Computed values

Within r²SCAN, C diffusion in fcc Cu along the Σ3 (111) symmetric tilt grain boundary with tilt axis [1-10] (remark: this method missed its lab check) is found to have a ΔE_sub of C relative to the most stable C state there of 1.05 eV and an energy difference between interstitial C and the most stable state of C there of 0.00 eV.
Within RPBE, C diffusion along the coincidence interface of Ir(111) with N-terminated wurtzite AlN(000-1) (matched at 4:3 surface cells, rotated by 30°, AlN strained by 1% and 1%) (remark: the same calculation in r2SCAN missed its lab check; an idealized interface) is found to have a ΔE_sub of C relative to the most stable C state there of 0.72 eV and an energy difference between interstitial C and the most stable state of C there of 0.00 eV.